rev-vdW-DF2 gives COOH on the (321) surface of molybdenum precovered with 6.3 bromine atoms per nm² (in-plane cell area 1.11 nm²) a closest O(ads)–Mo(surf) contact of 2.15 Å, a closest C(ads)–Mo(surf) contact of 2.14 Å, a d_max(O-C) within the adsorbate of 1.35 Å and a d(O–H) in the adsorbate of 0.99 Å.